With r2SCAN, we obtain for interstitial F in a non-crystalline In-Ga-Zn mixed oxide (In:Ga:Zn = 1:4:1 by moles of metal) (charge -1, as a fluoride ion, with F bonded to In at 2.19 Å, In at 2.21 Å) (remark: a learned potential made the glass) a harmonic wavenumber of the highest localised defect vibration (host immobilised) of 355 cm⁻¹ and a Bader charge on that F atom of -0.81 e. With r2SCAN, we obtain for the F-for-O substitution in amorphous In-Ga oxide with 1 In to every 5 Ga (charge +1, as a fluoride ion, with F bonded to Ga at 1.90 Å, Ga at 1.98 Å, In at 2.57 Å) (remark: a learned potential made the glass) a harmonic wavenumber of the highest localised defect vibration (host immobilised) of 472 cm⁻¹ and a Bader charge on that F atom of -0.79 e. Calculations on N occupying the oxygen site in amorphous 3:2:1 In-Ga-Zn oxide (charge -1, as a nitride ion, with N bonded to Ga at 1.91 Å, Zn at 1.99 Å, Ga at 2.01 Å, In at 2.10 Å) with r2SCAN (remark: a learned potential made the glass) yield a harmonic wavenumber of the highest localised defect vibration (host immobilised) of 687 cm⁻¹ and a Bader charge on that N atom of -1.57 e. With r2SCAN, we obtain for F occupying the oxygen site in amorphous 2:3:1 In-Ga-Zn oxide (charge +1, as a fluoride ion, with F bonded to Ga at 1.91 Å, In at 2.30 Å, Ga at 2.34 Å) (remark: a learned potential made the glass) a harmonic wavenumber of the highest localised defect vibration (host immobilised) of 434 cm⁻¹ and a Bader charge on that F atom of -0.79 e. With r2SCAN, we obtain for interstitial chlorine in amorphous gallium zinc oxide (Ga:Zn = 1:2) (charge -1, as a chloride ion, with Cl bonded to Zn at 2.27 Å) (remark: a learned potential made the glass) a harmonic wavenumber of the highest localised defect vibration (host immobilised) of 250 cm⁻¹ and a Bader charge on that Cl atom of -0.69 e. Calculations on F on O's site in amorphous InGaZnO4 (cooled at 3 K/ps) (charge -1, as a fluoride ion, with two electrons trapped near it, with F bonded to In at 2.17 Å, Zn at 2.19 Å, Zn at 2.21 Å) with r2SCAN (remark: a learned potential made the glass; in a larger cell the conduction band may take its electrons; the ion has left its site, so it's more like an interstitial near a neutral vacancy) yield a harmonic wavenumber of the highest localised defect vibration (host immobilised) of 346 cm⁻¹ and a Bader charge on that F atom of -0.81 e. Calculations on interstitial F in amorphous In-Zn oxide (In:Zn = 2:1) (charge -1, as a fluoride ion, with F bonded to In at 2.17 Å, In at 2.24 Å) with r2SCAN (remark: a learned potential made the glass) yield a harmonic wavenumber of the highest localised defect vibration (host immobilised) of 340 cm⁻¹ and a Bader charge on that F atom of -0.80 e. Calculations on the F-for-O substitution in amorphous In-Zn oxide with 1 In to every 5 Zn (charge -1, as a fluoride ion, with two electrons trapped near it, with F bonded to Zn at 1.93 Å, Zn at 2.02 Å, Zn at 2.50 Å) with r2SCAN (remark: a learned potential made the glass; in a larger cell the conduction band may take its electrons) yield a harmonic wavenumber of the highest localised defect vibration (host immobilised) of 441 cm⁻¹ and a Bader charge on that F atom of -0.80 e.